Compound  Symmetry  Functional  DOS within ~0.4 eV of E$_{F}$ [states/eV per atom]
Ag$_{5}$HgSn$_{2}$ intermetallic  No. 6  r2SCAN  0.249